First-principles data

Formula & Space group & Case & Functional & Remark & Result \\
\hline
Rb2InBiBr6 & No. 225 & - & PET-OMat-S (machine-learned potential) & without LO-TO splitting & highest phonon wavenumber at q = 0 (without LO–TO splitting) 153 cm-1 \\
CeCuHf2N4 & No. 63 & +2.4% equibiaxial strain in (001), other strain components zero & DFT-PBEsol & - & DOS within ~0.4 eV of E_F 0.928 states/eV per atom; spin polarisation near the Fermi level 47.27 %; highest spin moment of any atom 0.434 μB; elastic strain energy 23.26 meV/atom; average of the two in-plane principal stresses (tension taken as positive) 12.10 GPa \\
Co4Ru3Al & No. 8 & - & DFT-PBEsol & - & Ru-site bond length averaged over the 12 nearest neighbours 2.622 angstrom \\
CsKAu2Cl8 & No. 5 & shear strain of +4.5% between the [010] and [001] directions & v2-sregTM & - & calculated band gap E_g 2.2 eV \\
Cu3GeO4 & No. 121 & - & DFT-PBEsol & - & DOS within ~0.2 eV of E_F 0.668 states/eV per atom; spin polarisation near the Fermi level -65.36 %; highest spin moment of any atom 0.271 μB \\
CaO2 & No. 33 & - & mBJ & doubtful & m_h* (harmonic average over directions) 4.427 mₑ \\
Ba4N4ClF & No. 5 & - & DFT-PBEsol & - & mean atomic volume 21 Å³/atom \\
ZrTi2N3 & No. 139 & - & MVS & - & DOS within ~0.2 eV of E_F 0.377 states/eV per atom \\
MnPt9Au2 & No. 123 & - & PET-OMat-S (machine-learned potential) & - & bulk modulus 194 GPa \\
Mg2Zn3S5 & Imm2 & -1% uniaxial strain along [010] & DFT (r2SCAN) & - & mean atomic volume 21 Å³/atom \\
TaNb2Ni2Al7 & No. 8 & 8 GPa & DFT (r2SCAN) & - & distance from tantalum to the furthest atom in its first coordination sphere 2.826 angstrom; dilatation ΔV/V -4.838 % \\
BeCdHgSe3 & No. 156 & +1% (0001) biaxial strain & MVS & - & m_h* (harmonic average over directions) 0.375 mₑ \\